{"compound": "cubic CsK₂Bi intermetallic", "space_group": "Fm3̄m", "method": "DFT-r2SCAN", "remark": "without LO-TO splitting", "highest Γ-point phonon frequency [cm⁻¹]": 104}
{"compound": "tetragonal lead cadmium tin telluride (Pb₂CdSnTe₄)", "space_group": "P4mm", "method": "DFT-PBEsol", "remark": "without LO-TO splitting", "highest Γ-point phonon frequency [cm⁻¹]": 118}
{"compound": "monoclinic Cs₂Al₂As₂S", "space_group": "C2/m", "system": "under 6 GPa", "method": "PET-OMat-S (machine-learned potential)", "remark": "without LO-TO splitting", "highest Γ-point phonon frequency [cm⁻¹]": 467}
{"compound": "CsZn4BiAs2", "space_group": "P4/mmm", "system": "+2% uniaxial strain along [001]", "method": "DFT-PBEsol", "remark": "without LO-TO splitting", "highest Γ-point phonon frequency [cm⁻¹]": 211}
{"compound": "IrCu2Ga", "space_group": "P4/mmm", "method": "DFT-PBEsol", "remark": "doubtful: differences from other cells or methods may come from unequal k-meshes, smearings or other settings; without LO-TO splitting", "highest Γ-point phonon frequency [cm⁻¹]": 240}
{"compound": "monoclinic palladium aluminum telluride (PdAlTe₄)", "space_group": "C2/m", "system": "(001) in-plane biaxial strain of -1.6%", "method": "DFT-PBEsol", "remark": "without LO-TO splitting", "highest Γ-point phonon frequency [cm⁻¹]": 289}
{"compound": "rhombohedral ordered Mg₀.₅Hg₀.₅Se", "space_group": "R3̄m", "method": "DFT-r2SCAN", "remark": "without LO-TO splitting", "highest Γ-point phonon frequency [cm⁻¹]": 250}
{"compound": "orthorhombic IrAl₂ intermetallic", "space_group": "Immm", "method": "DFT-HSE06", "remark": "without LO-TO splitting", "highest Γ-point phonon frequency [cm⁻¹]": 457}